First-principles data

| formula | system | method | remark | change in atomic-sphere s occupancy Δns (same atom, with the defect minus without) |
|---|---|---|---|---|
| a-InGaZnO₄ at a low density of 5.53 g/cm³ | Ga atom (with a share of the trapped electrons; neighbours O at 1.86, 1.91 and 1.91 Å; nearest metal Zn at 2.49 Å; 1.87 Å from the defect) at an O vacancy (charge 0; the missing O was bonded to 1 Ga and 2 Zn; nearest metals Zn at 1.7 Å, Ga at 1.9 Å, Zn at 2.5 Å, Zn at 3.3 Å and Ga at 3.8 Å) | DFT-r2SCAN | a learned potential made the glass; it may ionize in a larger cell | 0.10 |